* a-InGaZnO4 (low density, 5.53 g/cc), Ga atom (neighbours O at 1.87, 1.87 and 1.88 Å; H at 1.57 Å; nearest metal Zn at 2.94 Å; 1.57 Å from the defect) at an O vacancy holding one H (charge -1; as H on metal; the missing O was bonded to 2 In and 1 Ga; nearest metals In at 1.9 Å, Ga at 1.9 Å, In at 2.1 Å, Zn at 3.9 Å and Zn at 3.9 Å): HSE06 on r2SCAN geometries (remark: such values missed their lab check; a learned potential made the glass; metals trap two of the electrons, and in HSE06 such forms are almost never as stable as charge +1; the sign means little, as η is near 1) quadrupole interaction constant C_Q of the ⁷¹Ga nucleus -18.3 MHz, quadrupolar asymmetry parameter ηQ 0.98
* amorphous In-Ga-Zn oxide (In:Ga:Zn = 2:2:1), Ga atom (bonded to 5 O; 3.75 Å from the defect) at interstitial H (charge -1; as a hydroxyl; nearest metals In at 2.5 Å, Zn at 2.5 Å, In at 2.9 Å, Zn at 3.0 Å and In at 3.2 Å): LAK on r2SCAN geometries (remark: such values missed their lab check; a learned potential made the glass; metals trap two of the electrons, and in HSE06 such forms are almost never as stable as charge +1; includes a lasting rearrangement of the glass) quadrupole interaction constant C_Q of the ⁷¹Ga nucleus 12.5 MHz
* amorphous In-Ga-O with In:Ga = 1:1, Ga atom (neighbours O at 1.82, 1.82 and 1.97 Å; H at 1.54 Å; nearest metal Ga at 2.91 Å; 1.54 Å from the defect) at an O vacancy holding two H (charge 0; as two H on metals; the missing O was bonded to 1 In and 2 Ga; nearest metals Ga at 1.9 Å, Ga at 2.0 Å, In at 2.2 Å, In at 3.5 Å and Ga at 3.7 Å): HSE06 on r2SCAN geometries (remark: such values missed their lab check; a learned potential made the glass) quadrupole interaction constant C_Q of the ⁷¹Ga nucleus 31.9 MHz, quadrupolar asymmetry parameter ηQ 0.19
* amorphous Ga2O3, Ga atom (bonded to 5 O; 3.89 Å from the defect) at an O vacancy holding one H (charge +1; as H on metal; the missing O was bonded to 3 Ga; nearest metals Ga at 1.8 Å, Ga at 1.9 Å, Ga at 2.4 Å, Ga at 3.3 Å and Ga at 3.6 Å): LAK on r2SCAN geometries (remark: such values missed their lab check; a learned potential made the glass) quadrupole interaction constant C_Q of the ⁷¹Ga nucleus -17.7 MHz
* amorphous In-Ga-O with In:Ga = 1:5, Ga atom (bonded to 4 O at 1.79 to 1.95 Å), melt-quench model no. 1, without defects: r2SCAN with semicore states (remark: such values missed their lab check; a learned potential made the glass) quadrupole interaction constant C_Q of the ⁷¹Ga nucleus 29.7 MHz